DFT results

crystal & functional & mean atomic volume [Å^3/atom] \\
\hline
σ-Ta2Al & SevenNet-0 (machine-learned potential) & 17.3 \\